Calculated properties

AgBiO₂ [Pmc2₁, #26], biaxial ε∥ = +2%, (001) plane
functional: DFT (PBE)
calculated Eg^dir: 0.928 eV

cubic HfO2 [Fm-3m]
functional: GW (G0W0@PBE)
calculated Eg^dir: 5.305 eV
experiment: HfO2 (phase not stated): smallest direct gap = 5.9 eV

In2Al8P5Sb5 [Cm], +4.5% uniaxial strain along [010]
functional: PBE+D3
calculated Eg^dir: 0.687 eV

rhombohedral WS₂, under uniaxial strain of +0.8% in the [112̄0] direction
functional: HSE06@PBE
calculated Eg^dir: 2.396 eV
experiment: unstrained WS2 (3R, R3m): smallest direct gap = 2.06 eV (77 K, A exciton transition energy, exciton binding not added)

hexagonal La2O3 [P-3m1]
functional: GW (G0W0@PBE)
calculated Eg^dir: 5.574 eV
experiment: La2O3 (C-form, Ia-3): optical gap = 5.6 eV (film, onset of strong absorption, UV absorption edge)

Hf₃S₄Se₂ [P3m1, #156]
functional: HSE06@PBE
calculated Eg^dir: 2.307 eV

Zn₄S₂SeTe [P3m1, #156]
functional: BLYP
calculated Eg^dir: 0.282 eV

geikielite (MgTiO₃) [R3̄, #148], 10 GPa
functional: HSE03
calculated Eg^dir: 5.100 eV
experiment: MgTiO3 (R-3) at ambient pressure: band gap = 3.7 eV (298 K)